Calculated properties

MnGaAl₂ [I4/mmm], (100) surface, 5.6 Å film | SOGGA | work function: 4.58 eV
MgCdO₂ [Pmmn], (001) surface, 12.8 Å film | hybrid DFT (HSE06) | calculated E_gap: 1.68 eV
Mn₂ZnGa [Fm3̄m] | DFT (LDA) | magnetic moment: 1.30 Bohr magnetons per atom
Ti₂WMoTe₈ [P6̄m2], neutral Mo-site vacancy, 48-atom cell, from the pure elements | r²SCAN+rVV10 | defect formation energy: 3.35 eV
YO [R3̄m], (112̄0) surface, 10.7 Å film | SevenNet-0 (machine-learned potential) | E_surf: 0.56 J/m²
zinc-blende GaP [F4̄3m], Br incorporated on the P sublattice, 1 in 16 | WC (remark: doubtful: it includes the strain energy of another functional's geometry) | ΔE_sub: 2.12 eV
BaCuCrTeS₂ [P2₁/m] | SevenNet-0 (machine-learned potential) | enthalpy of formation: -0.91 eV per atom
Fe₅Si [Cmmm], (010) surface, 17.7 Å film | DFT (r2SCAN) (remark: doubtful) | work function: 4.91 eV